Simulation summary

trigonal Ga3AlAs2Sb2 [P3m1]; PBEsol; elastic constant C44: 27.53 GPa; Poisson's ratio (Hill average): 0.265; Vickers hardness (empirical estimate): 5.004 GPa; longitudinal speed of sound in a polycrystal: 4.504 km/s; transverse speed of sound in a polycrystal: 2.547 km/s; elastic Debye temperature: 286.2 K
orthorhombic MnIr2 [Cmmm], +3.6% uniaxial strain parallel to [010]; LDA (remark: doubtful); energy relative to the unstrained cell: 20.71 meV/atom; uniaxial stress, positive in tension: 12.92 GPa
monoclinic Ag4SnSb [C2/m]; r²SCAN (remark: doubtful: the cells may differ in a second way, such as a distortion that only some of them made, so their differences needn't come from the stated change); density of states within about 0.2 eV of the Fermi level: 0.253 states/eV per atom; Drude plasma energy (mean over directions): 5.524 eV; resistivity times mean free path, ρλ (mean over directions): 16.38 10⁻¹⁶ Ω m²
monoclinic Si2GeAl [Cm]; PET-OMAD-S (machine-learned potential); volume: 17 Å³ per atom
cubic IrRhZnAl [F-43m], biaxially strained by -0.8% in the (110) plane; HSEsol+SOC; volume: 13 Å³ per atom
RuCuGa2 [P4/mmm], on the lattice of RuIrGa2; r²SCAN; calculated band gap: 0.0 eV
C54 RuAl2; rev-vdW-DF2 (remark: without LO-TO splitting); highest zone-center phonon frequency: 457 cm⁻¹
cubic NiSi2 [Fm-3m], biaxially strained by +2% in the (001) plane, cell otherwise fixed; MACE-MPA-0 (machine-learned potential); lowest optical phonon at the zone centre (negative if imaginary): 238.8 cm⁻¹
Pb6SSe3Te2 [C2/m]; PET-OMAD-S (machine-learned potential); shear modulus (Hill average): 21.49 GPa; Young's modulus (Hill average): 55.84 GPa; Poisson's ratio (Hill average): 0.299; longitudinal speed of sound in a polycrystal: 3.016 km/s; transverse speed of sound in a polycrystal: 1.614 km/s; elastic Debye temperature: 173.4 K
orthorhombic B4PAsSb2 [Pmm2]; PBEsol; calculated smallest direct gap: 0.199 eV
trigonal Ba3Mg2Cu2P4 [P-3m1]; HSE12s; calculated smallest direct gap: 1.396 eV
tetragonal Ca2RuN2 [I4/mmm]; SCAN+rVV10; volume: 16 Å³ per atom
In5P2As3 [I-4m2]; vdW-DF2; volume: 31 Å³ per atom
trigonal MgBe2P2 [P-3m1]; PBEsol+D3(BJ); calculated band gap: 1.0 eV
orthorhombic Ca2Ta2O7 [Cmcm], under 20 GPa pressure; AM05; calculated smallest direct gap: 2.984 eV
orthorhombic Mg4NiRh [Cmmm]; PET-OMat-S (machine-learned potential); volume: 17 Å³ per atom
SnGeIn2S5 [R3m]; rVV10; formation energy: -0.6 eV per atom
Ti2VMoN2 [Imm2]; PBEsol (remark: without LO-TO splitting); highest zone-center phonon frequency: 681 cm⁻¹
trigonal TiWVC3 [P3m1], biaxially strained by -0.5% in the (10-10) plane; PBEsol; lowest optical phonon at the zone centre (negative if imaginary): 121.7 cm⁻¹
tetragonal Sr5CaSn2O2 [I4/mmm]; MACE-MPA-0 (machine-learned potential); volume: 27 Å³ per atom
trigonal Y2Pt3NiAl2 [P3m1]; TM (remark: doubtful: it includes the strain energy of another functional's geometry); formation energy: -0.9 eV per atom
rhombohedral CdGa4P4Te [R3m]; PBEsol (remark: without LO-TO splitting); highest zone-center phonon frequency: 359 cm⁻¹
orthorhombic Rb3InP2 [Ibam], constrained to the K3InP2 lattice; r²SCAN (remark: doubtful); static dielectric constant: 10
orthorhombic YPdZn [Cmcm]; PET-OMAD-S (machine-learned potential); shear modulus (Hill average): 37.46 GPa; Young's modulus (Hill average): 99.51 GPa; Poisson's ratio (Hill average): 0.328; longitudinal speed of sound in a polycrystal: 4.374 km/s; transverse speed of sound in a polycrystal: 2.213 km/s; elastic Debye temperature: 277.4 K
tetragonal Ti2WNi [P4/mmm]; PBEsol; elastic constant C13: 126.9 GPa; elastic constant C33: 280.9 GPa; elastic constant C44: 65.02 GPa; Poisson's ratio (Hill average): 0.350; longitudinal speed of sound in a polycrystal: 5.230 km/s; transverse speed of sound in a polycrystal: 2.512 km/s
rhombohedral Cs2Ge2O3 [R-3m]; GAM; hole mass (harmonic mean over directions): 0.287 m_e; shear modulus (Hill average): 16.87 GPa; Young's modulus (Hill average): 40.79 GPa; elastic constant C11: 82.98 GPa; elastic constant C12: 20.54 GPa
β-W; r²SCAN (remark: doubtful); density of states within about 0.2 eV of the Fermi level: 0.330 states/eV per atom
monoclinic Ba2MgCaSe4 [P2/m]; AM05; volume: 29 Å³ per atom
tetragonal FePd2Cu [P4/mmm], -0.75% uniaxial strain parallel to [001]; HSE06 (remark: doubtful: the cells may be in different spin or electronic states, so their differences needn't come from the stated change); volume: 14 Å³ per atom
orthorhombic ZnPb3S2Se2 [Pmm2]; r²SCAN (remark: doubtful); hole mass (harmonic mean over directions): 0.248 m_e
trigonal In4NAs3 [P3m1]; PBEsol; lowest optical phonon at the zone centre (negative if imaginary): 31.48 cm⁻¹
triclinic I8BrCl3 [P1]; r²SCAN+D3(BJ); calculated band gap: 1.7 eV